Calculated properties

[r²SCAN+rVV10] peretaite (CaSb4O4(SO4)2(OH)2·2H2O): average electron effective mass = 1.20 m₀
[r²SCAN+rVV10] rhombohedral Ag6IrBr12 (R-3, no. 148): electronic density of states N(E_F) with SO coupling = 0.49 per eV per atom
[r²SCAN shifted to the HSE06 gap + SOC] triclinic BiCuW2O8 (P-1, no. 2): calculated absorption onset energy minus bandgap = 0.10 eV, direct absorption onset at α = 10 μm⁻¹ = 2.47 eV, direct absorption coefficient at 589 nm = 1.7 per μm, η_max of an ideal 0.5 μm thick solar cell (direct transitions only) = 21.0 %
[r2SCAN] NbCoRhIn (F-43m): absorption cross section per unit volume of a small sphere in water from 400 to 700 nm = 7.7 μm²/μm³, absorption cross section per unit volume of a small sphere in water from 700 to 1350 nm = 2.1 μm²/μm³
[r²SCAN+rVV10 shifted to the HSE06 gap] triclinic C9H11ClFNPd (P-1, no. 2): static refractive index n(0) = 1.81, electronic contribution to the dielectric constant = 3.26, n(589 nm) = 1.85, zero-frequency electronic birefringence Δn(0) = 0.325, Δn at 589 nm = 0.363, Abbe number = 26
[r²SCAN+rVV10] monoclinic CsLiCl2 (C2/c, no. 15): Pugh's ratio B/G = 2.13, longitudinal elastic wave velocity (v_l) = 3.07 km s⁻¹, transverse sound velocity = 1.65 km s⁻¹, Debye sound velocity v_D = 1.84 km s⁻¹, Θ_D = 179 K, theoretical minimum κ_L = 0.38 W/m·K
[r2SCAN] rhombohedral YNiAl4Ge2 (R-3m, no. 166): formation energy per atom = -0.56 eV/atom
[r²SCAN+rVV10] monoclinic Rb3La2PuSe6 (C2/m, no. 12): electron effective mass along b = 12 m₀
[r²SCAN+rVV10] monoclinic Sc5Cl8 (C2/m, no. 12): elastic stiffness constant C44 = 24.8 GPa, elastic stiffness constant C55 = 16.4 GPa, elastic stiffness constant C66 = 21.6 GPa, elastic stiffness constant C15 = -1.1 GPa, elastic stiffness constant C25 = 2.4 GPa, elastic stiffness constant C35 = -5.9 GPa
[r²SCAN+rVV10] monoclinic K2LiLaBr6 (P21/c, no. 14): energy above the convex hull = 48 meV atom⁻¹, cohesion energy = 3.70 eV/atom, volumetric mass density = 3.66 g/cm^3
[r2SCAN] cubic Y4RhIn (F-43m, no. 216): mean Bader basin volume V_Bader of Y = 21.3 Å3, mean Bader basin volume V_Bader of Rh = 36.2 Å3, mean Bader basin volume V_Bader of In = 37.4 Å3
[r²SCAN+rVV10] monoclinic Na2InPaTe4 (P2/m, no. 10): Te 5s PDOS per atom integrated over occupied states = 1.7, mean energy of the filled tellurium 5s states measured from the Fermi level = -11.15 eV, Te 5p PDOS per atom integrated over occupied states = 4.5, mean energy of the filled tellurium 5p states measured from the Fermi level = -2.68 eV
[r²SCAN shifted to the HSE06 gap] monoclinic MnV2S4 (C2/m, no. 12): static refractive index n(0) = 3.24, electronic contribution to the dielectric constant = 10.5, n(589 nm) = 3.61, zero-frequency electronic birefringence Δn(0) = 0.381, Δn at 589 nm = 0.509, direct absorption onset at α = 1 μm⁻¹ = 1.57 eV
[r²SCAN+rVV10] tetragonal La5PtSe4 (I4/mmm, no. 139): average volume per atom = 28.0 A^3/atom
[r2SCAN] orthorhombic La6In5Sn (Cmmm, no. 65): formation energy per atom = -0.67 eV/atom
[r2SCAN] NaYNiH6 (F-43m): average Na Bader charge = 0.84 e, average Y Bader charge = 1.93 e, average Ni Bader charge = 0.28 e, average H Bader charge = -0.51 e